Calculated properties

| compound | system | method | remark | unit-cell parameter [Å] |
|---|---|---|---|---|
| α-In2Se3-type monolayer of Ga2Se2Te (Se-Ga-Te-Ga-Se from the bottom) | initialized polar with the tetrahedrally coordinated metal underneath the octahedrally coordinated one, then relaxed | DFT (PBEsol) | not checked against measurements; the polar form is unstable; another form is lower than the polar one | 3.846 |